{"formula": "ZrTe2Se", "sg": "P21/m", "xc": "rVV10", "remark": "doubtful: this method may have relaxed the cell to another structure than the given one", "average DOS within approximately ±0.4 eV of the Fermi level [states/eV per atom]": 0.277, "highest phonon frequency at q = 0 for the cell used in the calculation [cm-1]": 219.0}
{"formula": "trigonal Ge2Bi2O5", "sg": "P-3m1, trigonal", "xc": "r2SCAN+rVV10", "lowest zone-center optical phonon frequency (negative if imaginary) [cm-1]": -267.3}
{"formula": "orthorhombic W2MnCr3", "sg": "Amm2, orthorhombic", "xc": "DFT-HSE06", "E_form [eV per atom]": 0.89}
{"formula": "orthorhombic FrMnBr2Cl", "sg": "Cmcm, orthorhombic", "xc": "optB86b-vdW+U", "remark": "not the ground state; doubtful: it includes the strain energy of another functional's geometry", "alloy formation enthalpy from the P63/mmc parent compounds FrMnCl3 and FrMnBr3 [meV/atom]": 3.268}
{"formula": "cubic YHfIrZn", "sg": "F-43m, cubic", "xc": "DFT-PBEsol", "average DOS within approximately ±0.2 eV of the Fermi level [states/eV per atom]": 0.607, "average Fermi velocity [10⁵ m/s]": 3.575, "G_H [GPa]": 20.73, "Hill-averaged Young's modulus [GPa]": 59.13, "C11 [GPa]": 189.8, "C12 [GPa]": 105.3}
{"formula": "orthorhombic TiTaNi2Si2", "sg": "Amm2, orthorhombic", "xc": "r2SCAN+rVV10", "E_form [eV per atom]": -0.37}
{"formula": "NbVPt8", "sg": "Cmmm", "xc": "DFT-PBEsol", "Debye characteristic temperature from elastic data [K]": 312.0}
{"formula": "rhombohedral Y3Se2SF3", "sg": "R32, rhombohedral", "xc": "PET-MAD-S 1.6+D3(BJ) (machine-learned potential)", "E_form [eV per atom]": -3.29}
{"formula": "tetragonal CaY2SbN", "sg": "P4/mmm, tetragonal", "xc": "DFT-r2SCAN", "average volume per atom [A^3/atom]": 22.0}
{"formula": "monoclinic Al2P", "sg": "C2/m, monoclinic", "xc": "DFT-PBEsol", "lattice parameter along the a axis [Å]": 5.535, "lattice constant b [Å]": 3.191, "cell length c [Å]": 11.21, "volumetric mass density [g/cc]": 2.849, "average nearest-neighbor distance ⟨d_NN⟩ [Å]": 2.553, "average distance from Al to its 6 nearest neighbors [Å]": 2.719}
{"formula": "cubic FeIrRhGe", "sg": "F-43m, cubic", "xc": "HISS", "average volume per atom [A^3/atom]": 13.5}
{"formula": "AuIn", "sg": "P4/nmm", "xc": "SG4", "average DOS within approximately ±0.4 eV of the Fermi level [states/eV per atom]": 0.289}
{"formula": "orthorhombic AlInAsBi", "sg": "Pmm2, orthorhombic", "xc": "DFT-HSE06", "E_form [eV per atom]": -0.21}
{"formula": "NbVMo2", "sg": "Fm-3m", "xc": "r2SCAN+SOC", "average volume per atom [A^3/atom]": 15.5}
{"formula": "YVO4", "sg": "I41/amd", "xc": "DFT-r2SCAN", "lattice parameter along the a axis [Å]": 7.129, "cell length c [Å]": 6.284, "volumetric mass density [g/cc]": 4.240, "average nearest-neighbor distance ⟨d_NN⟩ [Å]": 1.806, "minimum V–neighbor distance d_min [Å]": 1.706, "experiment": "a = 7.119, c = 6.293 Å (zircon type, X-ray diffraction), density = 4.22 g/cm³ (298 K)"}
{"formula": "triclinic MgHgIn2F10", "sg": "P-1, triclinic", "xc": "DFT-r2SCAN", "remark": "without LO-TO splitting", "highest phonon wavenumber at q = 0 (without LO–TO splitting) [cm-1]": 593}